Simulation summary

Ac1 Cu2 F8 Sr1 (space group I4̄) by r²SCAN => modulus of the Cu atomic spin moment with SO coupling 0.43 Bohr magnetons, spin contribution to the total magnetic moment with SOC 0.99 μB per formula unit
Au1 Mn1 N1 Ni2 (space group P4/mmm) by r²SCAN => modulus of the Mn atomic spin moment with SO coupling 3.28 Bohr magnetons
6H-Ba₃LuIr₂O₉ by r²SCAN => modulus of the Ir atomic spin moment with SO coupling 0.12 Bohr magnetons, spin contribution to the total magnetic moment with SOC 0.67 μB per formula unit
Mg14CrSb (space group P-6m2) by r²SCAN => modulus of the Cr atomic spin moment with SO coupling 4.09 Bohr magnetons
Ac1 F6 Ni1 (space group C2/m) by r2SCAN+U => modulus of the Ni atomic spin moment with SO coupling 0.90 Bohr magnetons, spin contribution to the total magnetic moment with SOC 1.00 μB per formula unit
HfTiMn2Ir2Al2 (space group P-4m2) by r²SCAN => modulus of the Mn atomic spin moment with SO coupling 3.67 Bohr magnetons
NiRhCm₂O₆ (space group P2₁/c) by r2SCAN+U => modulus of the Ni atomic spin moment with SO coupling 1.65 Bohr magnetons, modulus of the Rh atomic spin moment with SO coupling 0.25 Bohr magnetons, Cm-site μ_spin magnitude (incl. SO coupling) 6.08 Bohr magnetons, spin contribution to the total magnetic moment with SOC 14.67 μB per formula unit
Am1 Na5 P4 Ta1 (space group Cc) by r²SCAN => modulus of the Am atomic spin moment with SO coupling 6.16 Bohr magnetons, spin contribution to the total magnetic moment with SOC 6.85 μB per formula unit
Na2 Pa1 S4 Ti1 (space group P2/m) by r²SCAN => modulus of the Pa atomic spin moment with SO coupling 0.84 Bohr magnetons, modulus of the Ti atomic spin moment with SO coupling 1.27 Bohr magnetons
Na2 Pa1 S4 Sc1 (space group P2/m) by r²SCAN => modulus of the Sc atomic spin moment with SO coupling 0.22 Bohr magnetons, modulus of the Pa atomic spin moment with SO coupling 0.95 Bohr magnetons
O6 Pb2 Pt1 Pu1 (space group C2/m) by r²SCAN => modulus of the Pu atomic spin moment with SO coupling 1.85 Bohr magnetons
Rb3Pu3VS8 (space group R-3m) by r2SCAN+rVV10 => modulus of the Pu atomic spin moment with SO coupling 4.31 Bohr magnetons, modulus of the V atomic spin moment with SO coupling 1.87 Bohr magnetons, spin contribution to the total magnetic moment with SOC 15.56 μB per formula unit
Ni3PdPt12 (space group P4/mmm) by r²SCAN => modulus of the Ni atomic spin moment with SO coupling 1.06 Bohr magnetons
Ba2 Ca1 Np1 O6 (space group P2₁/c) by r2SCAN+U => modulus of the Np atomic spin moment with SO coupling 0.98 Bohr magnetons
YCr₄Cm₃O₁₂ (space group Pm) by r2SCAN+U => modulus of the Cr atomic spin moment with SO coupling 2.37 Bohr magnetons, Cm-site μ_spin magnitude (incl. SO coupling) 6.19 Bohr magnetons, spin contribution to the total magnetic moment with SOC 6.83 μB per formula unit
Ce3 Rb4 Sc1 Te8 (space group R3̄m) by r2SCAN+rVV10 => modulus of the Ce atomic spin moment with SO coupling 1.03 Bohr magnetons